DD-RSH-CAM gives a substitutional F dopant in diamond-cubic Ge (Fd$\bar{3}$m, cubic) (remark: this charge state isn't settled) a distance from the F atom to its nearest neighbour, Ge (charge 0) of 1.80 Å, a displacement of the F atom from the lattice site (charge 0) of 1.14 Å, a distance from the F atom to its nearest neighbour, Ge (charge -1) of 2.00 Å, a displacement of the F atom from the lattice site (charge -1) of 1.37 Å, a distance from the F atom to its nearest neighbour, Ge (charge -2) of 1.81 Å and a displacement of the F atom from the lattice site (charge -2) of 1.40 Å.